DFT results

crystal	symmetry	theory	remark	mixing enthalpy with respect to I4/mmm TiNi2Al5 and I4/mmm TiCo2Al5 [meV atom⁻¹]
orthorhombic Al10Ni3CoTi2	Amm2, orthorhombic	rVV10	doubtful: it includes the strain energy of another functional's geometry	-1.161